Y3Zr2TiN6 (space group C2/m)
functional: AM05
remark: doubtful: it includes the strain energy of another functional's geometry
enthalpy of mixing ΔH_mix from the R3̄m end members YTiN₂ and YZrN₂: 14.10 meV per atom